First-principles data

At the HISS level, a Br substitutional on B (Br_B) in CrB-type nickel monoboride (substituted fraction x = 1/12) shows a DOS near EF (about ±0.4 eV) of 0.213 states/eV per atom. At the r2SCAN level, a Li substitutional on Cu (Li_Cu) in CuFeCoGe₂ (space group P2/c, No. 13) (substituted fraction x = 1/6) shows a DOS near EF (about ±0.4 eV) of 0.555 states/eV per atom. According to N12, Sc5AgSeS7 (space group R3m) has an atomic volume of 22 A^3/atom. According to HSE06, a neutral Ge-on-Cu antisite (Ge_Cu) (4-fold site) in Y₂Cu₃GaGe₄ (space group P4̄m2, No. 115) (30-atom simulation cell, with respect to the elemental phases) (remark: doubtful: it includes the strain energy of another functional's geometry) has an E_form of 2.4 eV. According to HSE06, a Pb substitutional on Mo (Pb_Mo) in TiWMo₂Co₁₂ (space group P6̄m2, No. 187) (substituted fraction x = 1/6) has an energy of substitution of 2.0 eV. At the PET-OMAD-S (machine-learned potential) level, Zr₃N₂ (space group Immm, No. 71) shows a modulus of rigidity (Hill average) of 94.15 GPa, a Young's modulus (Voigt–Reuss–Hill average) of 240.3 GPa, a Poisson's ratio νH in the Hill approximation of 0.276, a longitudinal wave velocity of the polycrystalline aggregate of 6.578 km/s, an isotropic aggregate VS of 3.659 km/s and a θD^el of 500.4 K. At the vdW-DF-cx level, La₃Pt₂Zn₄ (space group C2/m, No. 12) shows a DOS near EF (about ±0.4 eV) of 0.731 states/eV per atom. At the PBEsol level, a neutral missing Sb atom (v_Sb) (site 2 of 3) in ordered InP₀.₅Sb₀.₅ (space group P3m1, No. 156) (36-atom simulation cell, with respect to the elemental phases) (remark: doubtful) shows an E_form of 1.6 eV. According to HSE06, a neutral Cu-on-Pt antisite (Cu_Pt) (site 3 of 3) in Ca₂Pt₄CuSi₃ (space group P4̄m2, No. 115) (30-atom simulation cell, with respect to the elemental phases) (remark: doubtful: it includes the strain energy of another functional's geometry) has an E_form of 1.6 eV. At the HSE06 level, the (001) facet of potassium dichloroiodate (space group C2/c, No. 15) (4.3 Å thick) shows an IP of 7.0 eV. According to PBEsol, triiron aluminide (space group I4/mmm, No. 139) has a DOS near EF (about ±0.2 eV) of 0.907 states/eV per atom, a spin polarisation of the electronic states near the Fermi level of -37.72 % and a max. atomic spin moment ms of 2.357 μB. When Fe3Al (D03, Fm-3m) is measured, the ordered moment is 1.46 μB (for Fe, Fe1 site). At the HISS level, a neutral Sr-on-Gd antisite (Sr_Gd) in double perovskite Sr₂GdRuO₆ (supercell size: 40 atoms) (remark: not the ground state) shows a theoretical largest eigenvalue gap in the neighborhood of the Fermi level of 0.948 eV, a theoretical HOMO-LUMO gap of 0.850 eV, a net μ_spin per cell of 32 μB and a max. atomic spin moment ms of 6.912 μB. At the LDA level, a neutral In vacancy in Zr7In (space group Fm-3m) (32-atom cell, In-rich) (remark: doubtful: it includes the strain energy of another functional's geometry) shows an E_form of 3.6 eV. At the HSE06+D3(BJ) level, a 2D sheet of V₂CrS₆ (space group C2/m, No. 12) (layer number N = 1) shows a DOS near EF (about ±0.2 eV) of 0.178 states/eV per atom, a spin polarisation of the electronic states near the Fermi level of 56.50 % and a max. atomic spin moment ms of 2.776 μB. According to PBEsol, Cr substituting for Fe in BaFe4Sb12 (space group Im-3) (1 in 8) has a DOS near EF (about ±0.4 eV) of 0.703 states/eV per atom, a spin polarisation of the electronic states near the Fermi level of -37.19 %, a net μ_spin per cell of 5.645 μB and a max. atomic spin moment ms of 2.627 μB. At the PBEsol level, a Cr substitutional on Ge (Cr_Ge) in rhombohedral germanium telluride (x_Cr = 3.7%) shows a net μ_spin per cell of 4 μB and a max. atomic spin moment ms of 3.604 μB. At the r2SCAN level, the (111) facet of Ca₆Mg₂O (space group Fm3̄m, No. 225) (11.7 Å thick) shows an average nearest-neighbor distance of 2.700 Å, a separation of the film's two opposite outermost atomic planes of 8.694 Å and a shortest interatomic contact of 2.436 Å. According to r²SCAN+rVV10, Sn₄Ge₄Se₅Te₃ (space group Pm, No. 6) has a formation enthalpy of -0.2 eV per atom. According to r²SCAN+D3(BJ)-ATM, a neutral missing Pt atom (v_Pt) (site 3 of 4) in Pt₉InSn₂ (space group P4/mmm, No. 123) (24-atom simulation cell, with respect to the elemental phases) has an E_form of 1.2 eV. According to PBEsol, the (100) surface of LaMnRuP2 (space group I-4m2) (10.0 Å film) has a magnetization M of 0.2 μB/atom. According to HSE06, a Se substitutional on Te (Se_Te) (site 3 of 3) in Ag₂SnTe₃ (space group Cc, No. 9) (substituted fraction x = 1/18) has an energy of substitution of -0.2 eV. According to optPBE-vdW, a neutral N vacancy (site 1 of 8) in In3Al5N8 (space group Cm) (48-atom cell, from the pure elements) (remark: doubtful: it includes the strain energy of another functional's geometry) has an E_form of 2.8 eV. According to PBEsol, a (001) slab of Ta₄Au (t_film ≈ 11 Å, surface ∥ parent {110}_cubic, outermost Ta → Nb) has an average nearest-neighbor distance of 2.774 Å, a height difference Δz between the highest and lowest atoms of 8.846 Å and a dNN between a substituted site and the rest of the film of 2.761 Å. At the r²SCAN+rVV10 level, RbAlPH (space group P6₃mc, No. 186) (remark: doubtful: it includes the strain energy of another functional's geometry) shows a formation enthalpy of -0.6 eV per atom.